{"formula": "Cl loss from SiCl3* to give SiCl2* and Cl* on the Si-terminated (210) facet of TiSi (axis convention b < c < a)", "xc": "harmonic transition-state theory on RPBE//rev-vdW-DF2", "log10(k_1/s⁻¹), forward step, T = 200 °C": 11.6, "log10(k_1/s⁻¹), forward step, T = 300 °C": 11.8, "log10(k_1/s⁻¹), forward step, T = 400 °C": 12.0, "log10 of the backward rate constant in site⁻¹ s⁻¹ at 300 °C and unit coverages": 11.1}
{"formula": "SiCl2F* → SiCl2* + F* on the Si-terminated Mo3Si(110) surface", "xc": "r²SCAN+rVV10//rev-vdW-DF2", "remark": "not checked against measurements", "reaction energy for separately adsorbed reactants and products [eV]": 0.35}
{"formula": "Rh on Mo's site in amorphous MoN", "case": "mean over sites", "xc": "RPBE on r²SCAN geometries", "remark": "not checked against measurements; a learned potential made the glass", "E_sub (vs. bulk Rh and bulk Mo) [eV]": 1.47}
{"formula": "bare Cu(111)", "case": "O atom (bonded to C; O-C 1.17 Å; one of 2 alike) of intact adsorbed tricarbonyl(1,3-cyclohexadiene)ruthenium, coverage 1.14 per nm²", "xc": "PBEsol ΔSCF on r²SCAN+rVV10 geometries", "remark": "not checked against measurements; at best metastable, as a reacted form is lower", "core-level O 1s binding-energy shift (relative to O bonded to C in gaseous Ru(chd)(CO)3, after adding the adsorbate-free surface's work function) [eV]": -2.46}
{"formula": "V_O centre in the near-interface region of the Al2O3/4H-SiC(0001) system", "case": "a-Al2O3/4H-SiC(000-1) C-face, interface 2, 1.8 Å into the a-Al2O3, site bonded to 3 Al", "xc": "DFT (r2SCAN)", "remark": "one site in one model; includes a wider rearrangement of the stack; not converged with the cell's size; a lower structure may be missing; the same calculation in HSE06 missed its lab check", "U_eff (q = +1) [eV]": 0.38}
{"formula": "V_O defect in amorphous In-Zn oxide, In/Zn = 1/3", "case": "simulation cell of 153 atoms, sample ID 7", "xc": "HSE06 (relaxed in HSE06)", "remark": "a learned potential made the glass; not checked against measurements; corrected for the glass's own relaxation", "macroscopic migration barrier, highest saddle on the easiest long-range path minus deepest-site energy, q = +2 [eV]": 1.27}
{"formula": "alpha-quartz silicon dioxide", "sg": "P3_221, #154", "case": "Ag_{i}, total magnetization (μB): 1 for q = 0, 0 for q = -1, metastable minimum for q = -1", "xc": "DD-r²SCAN", "remark": "one charge is never the lowest (negative U); such values missed their lab check", "Franck–Condon relaxation energy in charge state 0 after a vertical transition from charge state -1 [eV]": 1.46, "Huang–Rhys factor S for relaxation in charge state 0 from the geometry of charge state -1": 38, "energy of the effective phonon mode at charge 0, 1D configuration coordinate for the 0/-1 transition [meV]": 32, "Franck–Condon relaxation energy in charge state -1 after a vertical transition from charge state 0 [eV]": 1.51, "Huang–Rhys factor S for relaxation in charge state -1 from the geometry of charge state 0": 36, "energy of the effective phonon mode at charge -1, 1D configuration coordinate for the 0/-1 transition [meV]": 36}
{"formula": "In-substituted Pbca Hf0.5Zr0.5O2 (antipolar orthorhombic), In/(all cations) = 12.5%, compensating O vacancy site fraction = 3.12%", "case": "zero external stress, random alloy modelled by one Hf14Zr14In4O62 SQS", "xc": "HSE06 on r²SCAN+rVV10 geometries", "remark": "not checked against measurements", "computed band gap (counting any defect levels) [eV]": 5.2}
{"formula": "wurtzite-type Al0.67Sc0.33N with charge-balanced vacancy concentrations of 2.08% on the cation sublattice and 2.08% on the N sublattice", "case": "zero external stress, random alloy modelled by one Al31Sc16N47 SQS", "xc": "DFT-PBEsol", "remark": "the same calculation in r2SCAN+rVV10 missed its lab check", "squared thickness-mode coupling factor k_t² [%]": 28.0}
{"formula": "hydroxylated α-Al2O3(0001) (15.3 μ-OH nm⁻²) after F-for-OH substitution at 10.2 nm⁻²", "case": "removal of one surface atom as AlF3(g), 1.37 nm² slab cell", "xc": "r²SCAN+rVV10", "remark": "not checked against measurements; an upper bound", "energy of removal at the most favourable site found, using surface ligands where any are needed [eV]": 4.81}
{"formula": "the gas-phase dissociative ionization e⁻ + AlMe2(AsH3) → AlMe(AsH3)⁺ + CH3 + 2 e⁻", "xc": "B2GP-PLYP-D3(BJ)//ωB97X-D3(BJ)", "remark": "not checked against measurements", "E_th (thermochemical, 0 K) [eV]": 8.69}
{"formula": "Al_Zn-H complex near the a-HfO2/a-InGaZn4O7 interface", "case": "in the amorphous InGaZn4O7, 0.1 Å away from interface 1", "xc": "hybrid DFT (HSE06)", "remark": "one site in one model; not checked against measurements", "E_b(H) referenced to H interstitial 5.8 Å inside a-InGaZn4O7, bound > 0, E_F = E_V of a-InGaZn4O7 [eV]": 0.47, "binding energy versus interstitial H 5.8 Å into amorphous InGaZn4O7, positive if bound, n-type limit with E_F at the a-InGaZn4O7 CBM [eV]": 0.47}
{"formula": "Co/1T-HfS2 monolayer with one upper-face S monovacancy (one Co atom, no substrate)", "xc": "RPBE on r²SCAN+rVV10 geometries", "remark": "the same calculation in r2SCAN+rVV10 missed its lab check", "E_b at the lowest-energy site, relative to the free atom (positive = bound) [eV]": 3.97, "ΔE_TS for atom permeation, referenced to the gas-phase atom [eV]": -1.77, "energy at the most stable site relative to an adatom on the pristine sheet [eV]": -0.78, "energy relative to an adatom on the pristine sheet at the transition state for passing through [eV]": 1.42}
{"formula": "gas-phase silylation Ir(acac)(CO)2 + SiHCl3 → Ir(SiCl3)(CO)2 + Hacac", "case": "Hacac: acetylacetone (enol), acac: acetylacetonate", "xc": "transition-state theory with Eckart tunneling on PW6B95-D3(BJ)//ωB97X-D3(BJ)", "remark": "not checked against measurements", "log10 of the high-pressure-limit rate constant (cm³ molecule⁻¹ s⁻¹) at 100 °C": -27.1, "log10 of the high-pressure-limit rate constant (cm³ molecule⁻¹ s⁻¹) at 200 °C": -24.4, "log10 of the high-pressure-limit rate constant (cm³ molecule⁻¹ s⁻¹) at 300 °C": -22.7, "log10 of the high-pressure-limit rate constant (cm³ molecule⁻¹ s⁻¹) at 400 °C": -21.5}
{"formula": "surface reaction SiH4(ads) + F(ads) → SiH3(ads) + HF(ads) on the Si-terminated (011) surface of MnP-type RhSi (lattice parameters b < a < c)", "xc": "optB88-vdW//rev-vdW-DF2", "remark": "not checked against measurements", "reaction energy for separately adsorbed reactants and products [eV]": 0.70}
{"formula": "amorphous mixed oxide of indium, gallium and zinc in the atomic proportions 1:2:1", "case": "O atom (bonded to 3 Ga; 3.74 Å from the defect) at interstitial H (charge -1; as H on metal; nearest metals Ga at 1.6 Å, Zn at 2.1 Å, Ga at 2.7 Å, Ga at 3.1 Å and Ga at 3.2 Å)", "xc": "LAK on r²SCAN geometries", "remark": "such values missed their lab check; a learned potential made the glass; usually not the lowest form at this charge; includes a lasting rearrangement of the glass", "¹⁷O QCC (C_Q) [MHz]": 5.36}
{"formula": "gaseous SiH3(SMe)⁻", "case": "doublet, in loosely held pieces, anion of: (methanethiolato)silane", "xc": "ωB97X-D3(BJ)", "remark": "the ion is at best metastable", "energy of zero-point vibrations [eV]": 1.538}
{"formula": "dinickel silicide", "sg": "Pnma, #62", "case": "free-standing [001] nanowire (d = 0.48 nm), 12 atoms/cell, cell formula Ni8Si4, 300 K, I ∥ wire axis", "xc": "PBEsol on rescaled r²SCAN geometries", "remark": "not checked against measurements; functionals differ widely on its moments; its moments gain little, and may vanish with more k-points", "ballistic conductance at E − E_F = -0.2 eV [G₀]": 3.13, "ballistic conductance at E − E_F = -0.1 eV [G₀]": 3.17, "ballistic conductance at E − E_F = +0.1 eV [G₀]": 2.08, "ballistic conductance at E − E_F = +0.2 eV [G₀]": 2.46}
{"formula": "gaseous IrO4⁺", "case": "cation of: iridium tetroxide", "xc": "ωB97M-V//ωB97X-D3(BJ)", "spin multiplicity of the ground state": 1}
{"formula": "amorphous InGaZnO4 of low density (4.75 g/cm³)", "case": "Zn atom (neighbours O at 1.89, 1.91 and 2.20 Å; H at 1.65 Å; nearest metal Ga at 2.96 Å; 1.65 Å from the defect) at an O vacancy holding one H (charge +1; as H on metal; the missing O was bonded to 1 In, 1 Ga and 2 Zn; nearest metals Zn at 1.7 Å, Zn at 1.9 Å, Ga at 2.2 Å, In at 2.5 Å and Zn at 3.1 Å)", "xc": "DFT (r2SCAN)", "remark": "not checked against measurements; a learned potential made the glass; without the cell's charged background, about 0.2 eV higher per unit of positive charge; with the core hole its sign may differ", "Zn 1s binding energy shift without final-state effects, relative to the Zn average in the defect-free film [eV]": 0.78, "Zn 1s binding energy shift without final-state effects, relative to the same atom in the absence of the defect [eV]": 0.51}
{"formula": "second transition state in the aqueous cleavage of the Si-Si bond of SiH2(OH)-SiF3 (a cluster model of silicon) by OH⁻", "case": "3 further explicit waters, etchant at 1 mol/L, associative path; at this point: Si-Si breaks", "xc": "B3LYP-D4/C-PCM", "Si(central)–Si(leaving) bond length [Å]": 2.811, "imaginary frequency magnitude [cm⁻¹]": 66}
{"formula": "RuAl", "sg": "Pm-3m", "case": "in tension along [110], other stresses relaxed", "xc": "DFT (r2SCAN)", "remark": "not checked against measurements; run without spin, though a magnetic state lies lower at the highest stress; approximate; only a few wavevectors were tested", "true stress at the onset of the first instability (soft phonon mode) [GPa]": 33.8, "tensile engineering strain at first instability [%]": 16.3}
{"formula": "hydrogen transfer from COOH* to the Sc/Si-terminated ScSi(010) surface (c < a < b axis convention) to give CO2* and H*", "xc": "RPBE//rev-vdW-DF2", "remark": "not checked against measurements; the program warned about an electronic state", "reaction energy for separately adsorbed reactants and products [eV]": -0.91}
{"formula": "CH3CH2CH2CH3(ads) → CH3CH2CH2CH2(ads) + H(ads) on the Ru(0001) surface", "xc": "r²SCAN+rVV10//rev-vdW-DF2", "remark": "the same calculation in rev-vdW-DF2 missed its lab check", "activation energy from the adsorbed reactant [eV]": 0.63, "E_a,app (from the gas-phase reactant) [eV]": -0.07}